At the rev-vdW-DF2 level, the reaction MoCp2* → Mo(cyclo[CCHCHCHCH])(Cp)* + H* on Mo(110) (remark: this method missed its lab check) shows an energy barrier for the surface reaction from the adsorbed initial state of 0.83 eV.